formula, space group, system, theory, volume per atom [Å^3/atom]
Fe3Co2, Fmmm, -1% biaxial strain in the (100) plane, MEAM (force field), 11.4
NbWCN, Pmma, (001) plane strained biaxially by -1.5%, DFT (r2SCAN), 10.3